Task: estimate the PET-OMat-S (machine-learned potential) result for orthorhombic CdSrPCl (Pmm2, no. 25).
Answer: G_VRH 14.26 GPa, Young's modulus (Voigt–Reuss–Hill average) 37.37 GPa, Poisson's ratio ν_H in the Hill approximation 0.310, longitudinal sound velocity v_l (polycrystalline) 3.571 km/s, transverse acoustic velocity v_T in polycrystalline form 1.872 km/s and θ_D from elastic constants 207.3 K

Task: estimate the PET-OMAD-S (machine-learned potential) result for GaVC2 (P3m1).
Answer: G_VRH 48.93 GPa, Young's modulus (Voigt–Reuss–Hill average) 133.7 GPa, second-order elastic constant C11 251.7 GPa, second-order elastic constant C12 153.5 GPa, second-order elastic constant C13 114.6 GPa and second-order elastic constant C33 237.0 GPa

Task: estimate the DFT (PBE) result for MgGeO3 (Cm).
Answer: G_VRH 53.19 GPa, Young's modulus (Voigt–Reuss–Hill average) 137.0 GPa, Poisson's ratio ν_H in the Hill approximation 0.288, longitudinal sound velocity v_l (polycrystalline) 6.452 km/s, transverse acoustic velocity v_T in polycrystalline form 3.523 km/s and θ_D from elastic constants 522.3 K
In the lab, MgGeO3 (ilmenite structure, R-3) shows a longitudinal speed of sound of 7.97 km/s (polycrystal) and a transverse speed of sound of 4.21 km/s (polycrystal).

Q: What does PET-OMat-S (machine-learned potential) give for orthorhombic Ni₂CoMn (Pmmm, no. 47)?
A: The G_VRH is 70.70 GPa and the Young's modulus (Voigt–Reuss–Hill average) is 184.4 GPa.

Q: What does PET-OMat-S (machine-learned potential) give for hexagonal ZrCs₂PCl (P-6m2, no. 187)?
A: The G_VRH is 7.35 GPa, the Young's modulus (Voigt–Reuss–Hill average) is 19.91 GPa, the second-order elastic constant C11 is 40.31 GPa, the second-order elastic constant C12 is 30.50 GPa, the second-order elastic constant C13 is 5.93 GPa and the second-order elastic constant C33 is 43.33 GPa.

Q: What does PET-OMat-S (machine-learned potential) give for MgCoTi2O6 (R3)?
A: The G_VRH is 72.81 GPa, the Young's modulus (Voigt–Reuss–Hill average) is 190.3 GPa, the second-order elastic constant C11 is 300.7 GPa, the second-order elastic constant C12 is 142.3 GPa, the second-order elastic constant C13 is 94.48 GPa and the second-order elastic constant C33 is 235.1 GPa.

Q: What does MACE-MPA-0 (machine-learned potential) give for monoclinic Cr₅TaN₆ (C2/m, no. 12)?
A: The G_VRH is 121.7 GPa and the Young's modulus (Voigt–Reuss–Hill average) is 314.8 GPa.

Q: What does DFT-LDA give for trigonal ordered Ga₀.₅Al₀.₅As (P3m1, no. 156)?
A: The G_VRH is 43.13 GPa, the Young's modulus (Voigt–Reuss–Hill average) is 108.4 GPa, the second-order elastic constant C11 is 137.8 GPa, the second-order elastic constant C12 is 48.81 GPa and the second-order elastic constant C13 is 33.49 GPa.